compound; method; remark; desorption rate constant at 200 °C, log10(k/s⁻¹); desorption rate constant at 300 °C, log10(k/s⁻¹); desorption rate constant at 400 °C, log10(k/s⁻¹)
Cl(ads) on TiSi(210) (Si termination, cell axes b < c < a); detailed balance with unit sticking on RPBE//rev-vdW-DF2; the same calculation in rev-vdW-DF2 missed its lab check on binding energies; -20.9; -14.8; -10.5
HN(CH3)2* on Si-terminated PtSi(011) (setting with b < a < c); detailed balance with unit sticking on rev-vdW-DF2; this method missed its lab check on binding energies; 0.5; 3.3; 5.3
MoH2Cp2 adsorbed on Mo/N-terminated β-Mo2N(001); detailed balance with unit sticking on rev-vdW-DF2; this method missed its lab check on binding energies; -23.7; -16.4; -11.2
surface-bound SiH3Br on silicon-terminated TaSi2(10-12); detailed balance with unit sticking on optB88-vdW//rev-vdW-DF2; the same calculation in rev-vdW-DF2 missed its lab check on binding energies; 11.3; 11.9; 12.3
RuOF3(ads) on Ru(0001); detailed balance with unit sticking on rev-vdW-DF2; this method missed its lab check on binding energies; -28.7; -20.5; -14.7
CH3I on Si/Ti-terminated Ti5Si3(0001); detailed balance with unit sticking on RPBE//rev-vdW-DF2; "the same calculation in rev-vdW-DF2 missed its lab check on binding energies; its magnetic state may differ from rev-vdW-DF2's; the program warned about an electronic state; some starts fell apart, so it may be short-lived"; 10.1; 10.8; 11.4
surface-bound CH3C(O)CHCCH2 on silicon-terminated NiSi2(111); detailed balance with unit sticking on r2SCAN+rVV10//rev-vdW-DF2; the same calculation in rev-vdW-DF2 missed its lab check on binding energies; -13.0; -7.2; -3.2
HF on the Ni/Si-terminated NiSi(010) surface (b < a < c setting); detailed balance with unit sticking on rev-vdW-DF2; this method missed its lab check on binding energies; 11.8; 12.1; 12.3